First-principles data

Compound	Space group	System	observed	Method	Remark	Result
MnFe5Al4	Pmmm	-	-	r2SCAN	-	lowest antisite pair formation energy -0.38 eV
Au2SiS3	P21/c	-	-	r2SCAN+rVV10	-	mass density 5.80 g/cm³; cohesive energy E_c 3.93 eV per atom
SrCdO2	R-3m	-	-	HSE06	-	E_form -1.88 eV per atom
Mg5Ga2Se8	P2	-	-	the study of doping limits (r2SCAN, against HSE06's band edges)	-	p-type Fermi-level pinning energy above the valence-band maximum 0.76 eV; n-type pinning energy below the CBM 0.71 eV; doping limit (lesser of n-type and p-type) 0.71 eV
BeNiO3	C2/m	-	-	r2SCAN+rVV10	-	average volume per atom 8.0 Å^3/atom
LaNiGe	I41md	(112) surface	-	r2SCAN	on the Ni side of (112), nearest to Ni	r²SCAN co-adsorption energy of adjacent CH4 fragments -0.45 eV
Be3WN4	P-43m	carriers: holes	-	HSE06 without spin-orbit coupling, at 300 K	-	hole density-of-states effective mass (HSE06, no SOC) 3.26 m_e
Y18O18(CN2)6Te2Se	P-31m	-	-	r2SCAN	-	average volume per atom 15.1 Å^3/atom
ReCoAu2Al3	Cmcm	-	-	r2SCAN	-	E_form -0.29 eV per atom
HfO2(111) surface	Pca21	-	-	r2SCAN	may be polar	surface energy σ 1.65 J/m2
MnSn5O12	Pmmm	-	-	r2SCAN+rVV10	-	maximum magnetic moment on an individual atom 2.64 μB; μ_0M 0.00 T; energy gain of the FM state over the most stable alternative spin configuration -1 meV per magnetic atom
LaTaO4(010) surface	C2/c	against: InP	-	r2SCAN	-	ionisation energy I at the semilocal level 7.17 eV; semilocal EA 2.57 eV
ruarsite (RuAsS)	-	-	density = 7.08 g/cm³ (ruarsite)	HSE06	-	computed E_g (direct) 2.02 eV; mass density 7.24 g/cm³; formation energy with respect to competing phases 12 meV per atom
NiIn3(02-21) surface	P-3m1	no spin	-	RPBE	-	surface energy σ 0.51 J/m2
Bi2Mo3O12	Pba2	-	-	r2SCAN	-	net magnetic moment μ 0.00 μ_B/atom
GaAl3As4(100) surface	P-43m	-	-	RPBE	-	nitrogen adsorption energy calculated with the RPBE functional 0.96 eV
Ba3Sr2Sn4O13	Cmcm	-	-	r2SCAN+rVV10	-	compression modulus 151 GPa
RbSc13Hf6S32	P-1	-	-	r2SCAN+rVV10	-	average volume per atom 23.1 Å^3/atom
MgNi4As2(201) surface	P42/mnm	no spin	-	r2SCAN	-	WF 4.54 eV
Zn3BeTe4	Cmcm	-	-	r2SCAN+rVV10	-	E_form -0.44 eV per atom
KMgSnSbO6	P-3	-	-	r2SCAN+rVV10	-	average volume per atom 13.3 Å^3/atom
Tl3CrSe3	P21/m	-	-	r2SCAN+rVV10	-	E_form -0.58 eV per atom
Y5SiTe4(31-2) surface	C2/m	-	-	RPBE	-	nitrogen adsorption energy calculated with the RPBE functional -0.88 eV
2H-WS2	P63/mmc	-	-	an optimally tuned hybrid (PBE-based, with a spin-orbit correction)	-	computed energy difference ΔE_g between the smallest direct and fundamental band gaps using the optimally tuned (OT) hybrid 0.67 eV
KZnBe3AsTe3(11-20) surface	P3m1	-	-	r2SCAN	-	ionization potential (IP) 4.73 eV
KCuZrTe3	Cmcm	-	-	HSE06	-	computed energy band gap 0.17 eV
Ba16Ag15Sb15PH	Amm2	-	-	HSEsol	-	mass density 6.47 g/cm³; formation energy with respect to competing phases 11 meV per atom
Al4V7O16	R-3m	-	-	HSE06	-	computed energy band gap 1.55 eV
Sc3Pd20Ge6	Fm-3m	-	-	r2SCAN	-	E_form -0.61 eV per atom
PbSn3O8	P-421m	-	-	HSE06	-	computed energy band gap 1.87 eV
Sc4O4N	R-3m	-	-	r2SCAN	-	compression modulus 177 GPa
Zr5Ir3Au7	Imm2	-	-	r2SCAN	-	compression modulus 174 GPa